## beta-NiZn (Pm$\bar{3}$m)
r²SCAN results
electronic density of states at the Fermi level N(E$_{F}$): 0.39 per eV per atom

## orthorhombic CaPbMnSe$_{3}$ (Cmcm)
r²SCAN+rVV10 results
E above hull: 93 meV/atom
cohesive energy: 4.03 eV atom⁻¹
mass per unit volume: 5.75 g/cm^3
SOC-corrected formation energy: -1.178 eV atom⁻¹

## ZnUF6 (C2/m)
r²SCAN+U results
average Bader volume of Zn: 8.5 Å3
average Bader volume of U: 17.8 Å3
average Bader volume of F: 16.7 Å3

## tetragonal MgPd$_{2}$Al (P4/mmm)
r²SCAN results
ε$_{2}$ at 3 eV excluding the intraband (Drude) term: 6.3
ε$_{2}$ at 5 eV excluding the intraband (Drude) term: 5.2

## LiAc2IrO6 (R-3)
r²SCAN results
Curie temperature: 83 K
T$_{MF}$: 116 K
Curie–Weiss θ: 116 K
energy width of the spin-wave spectrum: 49 meV
magnon stiffness constant D: 110 meV Å²
exchange stiffness parameter: 0.69 pJ/m

## monoclinic C$_{6}$H$_{15}$N$_{3}$O$_{7}$ (P2$_{1}$)
r²SCAN+rVV10 results
E above hull: 240 meV/atom
cohesive energy: 4.27 eV atom⁻¹
mass per unit volume: 1.56 g/cm^3

## rhombohedral SrEu$_{2}$V$_{2}$O$_{8}$ (R$\bar{3}$m)
r²SCAN results
energy offset ΔE to the next same-spin valence band: 0.00 eV

## V2MnIr3 (Cmmm)
r²SCAN results
V magnetic moment: -1.02 μ_B
Mn magnetic moment: 3.38 μ_B

## Rh2GeAs (Pmn21)
r²SCAN results
avg. Bader charge (Rh): -0.27 e
avg. Bader charge (Ge): 0.45 e
avg. Bader charge (As): 0.08 e

## Ti4Mo2C3P3 (C2/c)
r²SCAN results
lightness in the CIE L*a*b* color space: 76
color coordinate a*: 1
b* (CIELAB color): 2
chroma (C*$_{ab}$): 2

## tetragonal Bi$_{2}$PoO$_{4}$Se (P4/mmm)
r²SCAN results
E above hull: 27 meV/atom
cohesive energy: 3.61 eV atom⁻¹
mass per unit volume: 9.58 g/cm^3
SOC-corrected formation energy: -0.837 eV atom⁻¹

## cubic TaNb$_{2}$Ru (F$\bar{4}$3m)
r²SCAN results
Re ε$_{r}$ at 633 nm wavelength: -7.9
optical dielectric constant (imaginary part, 633 nm): 30